With PBEsol, we obtain for ordered NbW0.5Mo0.5S4 [Pmm2, no. 25] (remark: doubtful: it includes the strain energy of another functional's geometry) a formation energy from the elements of -1.1 eV per atom.
With MACE-MPA-0 (machine-learned potential), we obtain for ordered In0.5Ga0.5AlS3 [Cm, no. 8] a formation energy from the elements of -0.8 eV per atom.
Calculations on Fe9NiPtPd [Pm, no. 6] with MS2 (remark: doubtful: it includes the strain energy of another functional's geometry) yield a formation energy from the elements of 0.0 eV per atom.
With r²SCAN, we obtain for Ti2MoPtSi4 [Pm] a formation energy from the elements of -0.5 eV per atom.
Calculations on ordered Sn0.3Si0.7 [I-4m2, no. 119] with LAK (remark: doubtful: it includes the strain energy of another functional's geometry) yield a formation energy from the elements of 0.2 eV per atom.
Calculations on FeBC [P63mc] with PET-OMat-S (machine-learned potential) yield a formation energy from the elements of 0.1 eV per atom.
With PBE, we obtain for Ba2Hf2As3Br3 [P-6m2, no. 187] a formation energy from the elements of -1.3 eV per atom.
Calculations on TaTi2Si3C6 [P3m1, no. 156] with r²SCAN (remark: doubtful: it includes the strain energy of another functional's geometry) yield a formation energy from the elements of -0.2 eV per atom.
Calculations on bismuth manganite [Pm-3m, no. 221] with LDA (remark: doubtful: it includes the strain energy of another functional's geometry) yield a formation energy from the elements of -1.5 eV per atom.
With PET-OMat-S (machine-learned potential), we obtain for YGaSb2 [C2221] a formation energy from the elements of -0.6 eV per atom.
Calculations on ZrVC2 [P4/mmm, no. 123] with PBEsol yield a formation energy from the elements of -0.5 eV per atom.
Calculations on RuCo2IrSi8 [Pmmm, no. 47] with r2SCAN+rVV10 yield a formation energy from the elements of -0.4 eV per atom.
With PET-OMAD-S (machine-learned potential), we obtain for 4H-zinc sulphide (starting from the P63mc structure) a formation energy from the elements of -0.8 eV per atom. In experiments on ZnS (zincblende, F-43m), the formation enthalpy is -206 kJ/mol (298.15 K).
Calculations on ordered Ge0.25Si0.75 [R3m, no. 160] with r²SCAN (remark: doubtful: it includes the strain energy of another functional's geometry) yield a formation energy from the elements of 0.0 eV per atom.
With r²SCAN, we obtain for Ga2Al4N3Sb3 [P3m1, no. 156] (remark: doubtful: it includes the strain energy of another functional's geometry) a formation energy from the elements of -0.4 eV per atom.
Calculations on Pt3NbS4Se4 [P3m1, no. 156] with SevenNet-0 (machine-learned potential) (remark: doubtful: it includes the strain energy of another functional's geometry) yield a formation energy from the elements of -0.4 eV per atom.
With LDA, we obtain for CrPtAs [P-62m, no. 189] (remark: doubtful: it includes the strain energy of another functional's geometry) a formation energy from the elements of 0.0 eV per atom.
Calculations on Co2PtAl2 [I4/mmm, no. 139] with PBEsol (remark: doubtful: it includes the strain energy of another functional's geometry) yield a formation energy from the elements of -0.5 eV per atom.
With r²SCAN, we obtain for perovskite-type ErRh3C (remark: doubtful) a formation energy from the elements of -0.6 eV per atom.
Calculations on Nd3MnGaS7 [P6_3, no. 173] with PBE yield a formation energy from the elements of -1.8 eV per atom.
With LAK, we obtain for Zn2HfSiO6 [P2_1/c, no. 14] (remark: doubtful: it includes the strain energy of another functional's geometry) a formation energy from the elements of -2.6 eV per atom.
With r²SCAN, we obtain for Ni3In2S2 [R-3m, no. 166] a formation energy from the elements of -0.5 eV per atom.
Calculations on Cd8S3Se3Te2 [P4mm] with LDA (remark: doubtful: it includes the strain energy of another functional's geometry) yield a formation energy from the elements of -0.4 eV per atom.
Calculations on zirconium mononitride [P6_3/mmc, no. 194] with PBEsol yield a formation energy from the elements of -1.9 eV per atom. In the lab, ZrN (Fm-3m) shows a formation enthalpy of -365.3 kJ/mol, or -1.8928 eV/atom (298.15 K).
Calculations on Sr2Pd5Cd5 [P-6m2, no. 187] with SCAN (remark: doubtful: it includes the strain energy of another functional's geometry) yield a formation energy from the elements of -0.4 eV per atom.
Calculations on Gd2NiB10 [Pbam] with PBE+U yield a formation energy from the elements of -0.5 eV per atom.
Calculations on LiAgF2 [Cm, no. 8] with PBEsol yield a formation energy from the elements of -1.9 eV per atom.
Calculations on LuYO3 [P3m1, no. 156] with MACE-MPA-0 (machine-learned potential) yield a formation energy from the elements of -3.7 eV per atom.
With r²SCAN, we obtain for Ti3Nb3Al2C4 [P3m1] a formation energy from the elements of -0.8 eV per atom.
Calculations on LaYTa2O8 [C2] with PBE yield a formation energy from the elements of -3.3 eV per atom.
Calculations on ZrPtS2Se2 [P2/m, no. 10] with r2SCAN+D3(BJ)-ATM yield a formation energy from the elements of -1.0 eV per atom.
With PET-OMAD-S (machine-learned potential), we obtain for Ca6Bi3Br2Cl [P31m] a formation energy from the elements of -1.3 eV per atom.